Simulation summary

Crystal	Space group	Functional	E_f [eV per atom]
In₂Ga₂P₃Sb	Cm, no. 8	DFT-PBE	-0.2
Ga₂AlN₃	C2/c, no. 15	MACE-MPA-0 (machine-learned potential)	-0.4